Computed values

Formula & Symmetry & Method & Ionization potential (IP) [eV] \\
\hline
Rb2CdGeTe4(011) surface & Fddd, No. 70 & r²SCAN+rVV10 & 4.40 \\